Simulation summary

monoclinic ZrO2 (P21/c), vacancy of O, charge +1, spin 1/2, on the O site with 3 Zr at a mean 2.09 Å, about C1 symmetry, nucleus: Zr with 6 O at 2.05 to 2.17 Å, 4.15 Å from the atom with the most spin | HSE06 (remark: hardly checked against measurements for such a metal; much of the isotropic part may be the PAW potential's error; the isotropic part is numerically unsure by about 3 MHz; the orbital term is left out, and may be large; the isotropic part lacks core polarization) | ⁹¹Zr isotropic hyperfine coupling constant: -53.1 MHz
HZO (Pc), H_i-H_i complex, polar orthorhombic phase, Hf and Zr in alternate (001) planes, charge -1, spin 1/2, about C1 symmetry, nucleus: Zr with 7 O at 2.06 to 2.33 Å and 1 H at 2.22 Å, 3.71 Å from the atom with the most spin | PBEsol on HSE06 geometries (remark: hardly checked against measurements for such a metal; this charge is never the stable one; much of the isotropic part may be the PAW potential's error; the isotropic part is numerically unsure by about 3 MHz; the orbital term is left out, and may be large; the isotropic part lacks core polarization) | ⁹¹Zr isotropic hyperfine coupling constant: 10.8 MHz